[r²SCAN+SOC] Ti2RuAl3 in P63/mmc, #194, neutral missing titanium atom (VTi), 36-atom cell: DOS near E_F (about ±0.4 eV) = 0.757 states/eV per atom
[DFT (PBEsol)] ordered Mg0.5Zn0.5La2 in P4/mmm, #123, neutral missing zinc atom (VZn), 24-atom cell: DOS near E_F (about ±0.4 eV) = 1.251 states/eV per atom
[r2SCAN meta-GGA] Au8Sn in I4/mmm, #139, aluminum incorporated on the tin sublattice (AlSn), 1 in 8: DOS near E_F (about ±0.4 eV) = 0.304 states/eV per atom
[DFT (PBEsol)] NiCu3 in P4/mmm, #123: DOS near E_F (about ±0.4 eV) = 0.760 states/eV per atom